First-principles data

[r²SCAN] Hf10FeSb5 in I422: mean Bader charge (Hf) = 0.98 e, mean Bader charge (Fe) = -1.31 e, mean Bader charge (Sb) = -1.69 e
[r2SCAN+rVV10] Tl2Pu2HfSe6 in #12: mean Bader charge (Tl) = 0.59 e, mean Bader charge (Pu) = 1.71 e, mean Bader charge (Hf) = 2.10 e, mean Bader charge (Se) = -1.12 e
[r²SCAN] PrNi2Si2 in #139: mean Bader charge (Pr) = 1.56 e, mean Bader charge (Ni) = -0.53 e, mean Bader charge (Si) = -0.25 e
[r²SCAN] Li3Cu2O4 in #12: mean Bader charge (Li) = 0.89 e, mean Bader charge (Cu) = 1.17 e, mean Bader charge (O) = -1.25 e
[r2SCAN+rVV10] Na2ZrSnSe4 in #10: mean Bader charge (Na) = 0.86 e, mean Bader charge (Zr) = 2.01 e, mean Bader charge (Sn) = 1.01 e, mean Bader charge (Se) = -1.18 e
[r²SCAN] Li6LaPd2 in #123: mean Bader charge (Li) = 0.83 e, mean Bader charge (La) = 1.49 e, mean Bader charge (Pd) = -2.06 e
[r²SCAN] Ca3Rh2P3 in #63: mean Bader charge (Ca) = 1.38 e, mean Bader charge (Rh) = -0.52 e, mean Bader charge (P) = -1.03 e
[r2SCAN+rVV10] PHF2 in #19: mean Bader charge (P) = 2.16 e, mean Bader charge (H) = -0.51 e, mean Bader charge (F) = -0.82 e
[r²SCAN] Sc2PTe in R-3m: mean Bader charge (Sc) = 1.63 e, mean Bader charge (P) = -1.97 e, mean Bader charge (Te) = -1.29 e
[r2SCAN+rVV10] CsNaHgCl4 in #11: mean Bader charge (Cs) = 0.88 e, mean Bader charge (Na) = 0.88 e, mean Bader charge (Hg) = 0.84 e, mean Bader charge (Cl) = -0.65 e
[r²SCAN] Nb2RuB2 in #128: mean Bader charge (Nb) = 1.38 e, mean Bader charge (Ru) = -0.65 e, mean Bader charge (B) = -1.05 e
[r2SCAN+U] Mn2ZrGe4O12 in #125: mean Bader charge (Mn) = 1.58 e, mean Bader charge (Zr) = 2.76 e, mean Bader charge (Ge) = 2.50 e, mean Bader charge (O) = -1.33 e
[r2SCAN+rVV10] Ba3CeTh2As6 in #12: mean Bader charge (Ba) = 1.32 e, mean Bader charge (Ce) = 1.69 e, mean Bader charge (Th) = 2.02 e, mean Bader charge (As) = -1.61 e
[r²SCAN] Sr6PdAu2N in #14: mean Bader charge (Sr) = 1.28 e, mean Bader charge (Pd) = -1.85 e, mean Bader charge (Au) = -1.88 e, mean Bader charge (N) = -2.05 e
[r²SCAN] La3In4Al2 in C2/m: mean Bader charge (La) = 1.28 e, mean Bader charge (In) = -0.99 e, mean Bader charge (Al) = 0.07 e
[r2SCAN+rVV10] Na2SrI4 in #74: mean Bader charge (Na) = 0.87 e, mean Bader charge (Sr) = 1.55 e, mean Bader charge (I) = -0.82 e